Calculations on the reaction [C6H6N]* + TiBr4 → Br* + [C6H6N]TiBr3 at a full inhibitor layer of aniline (bound by aniline → C6H6N* + ½ H2; 4.5 per nm²) on bare TiN(100) (1.78 nm² cell, gas at 10 Pa) with transition-state theory on optB88-vdW//r2SCAN+rVV10 (remark: not checked against measurements; other bonds change too; with estimated vibrations) yield a base-10 logarithm of the reverse rate coefficient in s⁻¹ at 400 °C of 2.8 and a common logarithm of k_des in s⁻¹ for the volatile product at 400 °C of 12.2.